Compound; Symmetry; Theory; Remark; ΔH_f [eV/atom]
tetragonal BaSrMgS2I2; #107; N12; -; -1.62
trigonal TiWN2; #156; optB88-vdW; doubtful: it includes the strain energy of another functional's geometry; -0.96
tetragonal Zr2TaGe2; #127; MS2; doubtful: it includes the strain energy of another functional's geometry; -0.82
orthorhombic V2CrRh5; #38; optB86b-vdW; "not the ground state; doubtful: it includes the strain energy of another functional's geometry"; -0.30
monoclinic K2HOCl; #11; r²SCAN+D3(BJ); -; -1.80
tetragonal Ga4NbVP2O16; #82; revTPSS; doubtful: it includes the strain energy of another functional's geometry; -2.08
BeCd4S5; I-4; PBEsol; -; -0.70
tetragonal Pd2Au2Al; #139; PBEsol; -; -0.50